Q: What does r2SCAN give for O at the asymmetric 52.2° grain boundary (3 -4 0)/(2 -11 10) (Σ75) in fcc Rh (lowest arrangement found, 5.54 solute atoms per nm²) (remark: not checked against measurements; the solute changed the boundary's structure)?
A: The ΔE_seg averaged per solute atom, reference most stable site in bulk Rh (negative = bound) is -1.88 eV.